DFT results

According to r2SCAN, tetragonal ScHf2Sb [#131] has a modulus of rigidity (G) of 36 GPa and an elastic modulus of 97 GPa.
At the r2SCAN level, sodalite-type Sr4Al6O12Se shows a modulus of rigidity (G) of 35 GPa and an elastic modulus of 92 GPa.
At the r2SCAN+rVV10 level, Cd2SnSiP4 [I-4] shows a modulus of rigidity (G) of 36 GPa and an elastic modulus of 92 GPa.
At the r2SCAN level, monoclinic ZnSnSbAs [#9] shows a modulus of rigidity (G) of 31 GPa and an elastic modulus of 78 GPa.
At the r2SCAN+rVV10 level, orthorhombic CsYCdSe3 [#63] shows a modulus of rigidity (G) of 18 GPa and an elastic modulus of 44 GPa.
According to r2SCAN, orthorhombic CuPtO2 [#47] has a modulus of rigidity (G) of 31 GPa and an elastic modulus of 87 GPa.
According to r2SCAN, pyrite-type RhSe2 [#205] has a modulus of rigidity (G) of 56 GPa and an elastic modulus of 146 GPa.
According to r2SCAN, orthorhombic Cu3TaTe2Se2 [#35] has a modulus of rigidity (G) of 24 GPa and an elastic modulus of 59 GPa.